formula & symmetry & system & functional & remark & result \\
\hline
NH3-promoted hydrolytic Si-H bond rupture in the Si(GeH3)3-H cluster of SiGe in water & - & 3 additional explicit water molecules, 1 M etchant, associative mechanism & PBE0-D3(BJ)/SMD//B3LYP-D4 & this method missed its lab check & Gibbs energy change ΔG for forming the prereaction complex from the separated reactants at 25 °C 27.0 kJ mol⁻¹; ΔG at 25 °C from the separated reactants to the first transition state (Si–O bond formation with hydrogen transfer) 81.2 kJ mol⁻¹; Gibbs free energy change for forming the intermediate adduct from the separated reactants at 25 °C 64.0 kJ mol⁻¹; free energy of the second transition state (Si–H bond breaking and hydrogen transfer) with respect to the isolated reactants at 25 °C 98.5 kJ mol⁻¹; free energy of the product complex with respect to the isolated reactants at 25 °C -24.5 kJ mol⁻¹ \\
bare rutile TiO2(110) & - & ordered monolayer of the thiol C11H22S (R-SH → RS* + H*, R = undec-10-enyl, H* on a surface anion), 2.61 molecules per nm², 1 per cell & BEEF-vdW on rev-vdW-DF2 geometries & this kind of calculation missed its lab check; sensitive to the slab's thickness; such changes were mostly too negative; protons moved, so the layer isn't quite the equation's product & WF shift vs. uncoated substrate (flat-band vacuum-level step) -1.18 eV \\
monoclinic zirconium oxide & P21/c & (Ga_Zr–N_O) defect complex, charge +1, spin 1/2, on the O site with 3 Zr at a mean 2.09 Å, about C1 symmetry, nucleus: Zr with 7 O at 2.01 to 2.38 Å and 1 N at 2.95 Å, 2.95 Å from the atom with the most spin & PBEsol on HSE06 geometries & this charge is never the stable one & e²qQ/h (⁹¹Zr) -38.7 MHz; atomic spin population (Voronoi partitioning) 0.008 electrons \\
O dangling bond (backed by one Si) with added H near the interface of amorphous SiO2 on monolayer MoS2 & - & a-SiO2 side of interface 2, d = 0.8 Å & r²SCAN+rVV10 & one site in one model; a lower structure may be missing; the same calculation in HSE06 missed its lab check & binding energy (positive if bound) relative to interstitial H 5.1 Å into the amorphous SiO2 (Fermi level at mid-gap of monolayer MoS2) 3.31 eV; binding energy (positive if bound) relative to interstitial H 5.1 Å into the amorphous SiO2 (Fermi level at the CBM of monolayer MoS2) 3.04 eV \\
Ir interstitial in a-Ta2O5 & - & E_F = E_CBM − E_g/2 & PBEsol on r²SCAN geometries & not checked against measurements; a learned potential made the glass & ground-state charge state 3 e \\
gaseous P(O)H & - & name: hydridooxophosphorus & binary-encounter-Bethe (BEB) theory on G0W0 levels//ωB97X-D3(BJ) & this method missed its lab check & total electron ionization (EI) cross-section maximum 5.18 Å² \\
amorphous In-Ga-Zn oxide (In:Ga:Zn = 3:1:2) & - & Ga atom (bonded to 4 O; 3.03 Å from the defect) at an O vacancy holding two H (charge 0; as two H on metals; the missing O was bonded to 4 In; nearest metals In at 2.1 Å, In at 2.2 Å, In at 2.5 Å, In at 2.5 Å and Ga at 3.6 Å) & r2SCAN meta-GGA & not checked against measurements; a learned potential made the glass; with the core hole its sign may differ & initial-state chemical shift of the Ga 1s binding energy from its mean in the defect-free film -0.04 eV; change in the atom's initial-state Ga 1s binding energy on introducing the defect -0.06 eV \\
aqueous oxidation of the Si-H bond of Si(OH)-H on an edge of a ten-atom cage cut from silicon and capped with H, as on a (100) face (a cluster model of silicon) by ClO⁻ & - & 1 M etchant, +3 explicit H2O, multi-step oxidation & PBE0-D3(BJ)/SMD//B3LYP-D4 & this method missed its lab check; only the oxidant's O transfer was searched, and its Cl transfer may be much faster & Gibbs free energy barrier at 25 °C (largest rise from the reactants or any preceding minimum) 50.2 kJ mol⁻¹; log₁₀(k_TST/s⁻¹) per bond (25 °C, [etchant] = 1 M) 4.0 \\
gas-phase dissociative ionization e⁻ + NiF(iPr-amd) → Ni(iPr-amd) + F⁺ + 2 e⁻ & - & iPr-amd: N,N'-diisopropylacetamidinato & r²SCAN-D4//ωB97X-D3(BJ) & not checked against measurements & E_th (thermochemical, 0 K) 22.82 eV \\
AlFI2 on aluminum-terminated D0₂₃-structured ZrAl3(110) & - & - & rev-vdW-DF2 & - & ΔE_ZPE,ads 0.01 eV; q_Bader(ads) -1.23 e; ΔWF on adsorption, 1.47 nm² per adsorbate 0.28 eV; upper end of the adsorbate's harmonic vibrational spectrum 455 cm-1 \\
[ZnBr2(H2O)2](aq) & - & T-4 geometry, singlet spin state & ωB97M-V/SMD//B3LYP-D4 with no outer waters & - & q_IAO(Zn) 1.43 e; mean IAO partial charge on the Br ligands -0.78 e; mean IAO partial charge on the H₂O ligands 0.07 e; intrinsic atomic orbital (IAO) charge of the most positive hydrogen 0.442 e \\
zinc-blende gallium(III) phosphide & F-43m & point defect Be_Ga, defect with full tetrahedral symmetry, q = -1 & r2SCAN meta-GGA & - & mean bond length d_Be–P from the defect Be to its 4 nearest P atoms (64-atom host supercell, 1×1×1 k-mesh) 2.217 Å; total spin moment m_spin 0 μB \\
wurtzite aluminium nitride & P63mc & (S_N–Zr_Al) defect complex, charge +1, spin 1/2, about Cs symmetry, nucleus: Al with 4 N at 1.86 to 1.90 Å, 3.23 Å from the atom with the most spin, mean of 2 alike & r²SCAN on HSE06 geometries & the isotropic part lacks core polarization & ²⁷Al isotropic hyperfine coupling constant 6.81 MHz; ²⁷Al anisotropic hyperfine constant b (A∥ = a + 2b) 0.84 MHz \\
gas-phase ligand exchange Cu(dmap)2 + SiH2Cl2 → CuH(dmap) + SiHCl2OCH(CH2N(CH3)2)(CH3) & - & dmap: 1-dimethylamino-2-propoxide & r²SCAN-D4//ωB97X-D3(BJ) & not checked against measurements & enthalpy change from reactants to products at 298 K 21.0 kJ mol⁻¹ \\
V adatom on a free-standing 1H-MoTe2 monolayer containing a single top-layer Te vacancy & - & - & rev-vdW-DF2 on r²SCAN+rVV10 geometries & not checked against measurements; the top is a crossing of two electronic states; assumes that the spin changes freely; leaving the opening costs more & energy barrier for passing through the monolayer from its lowest-energy site 3.18 eV \\
a single Ag adatom on Mo(211) & - & - & transition-state theory on RPBE with r²SCAN+rVV10's prefactor & the same calculation in r2SCAN+rVV10 missed its lab check on barriers; only a scale, as the barrier is under 3 kT & hopping rate per path in the easiest direction at 400 °C 6.1e+10 s⁻¹ \\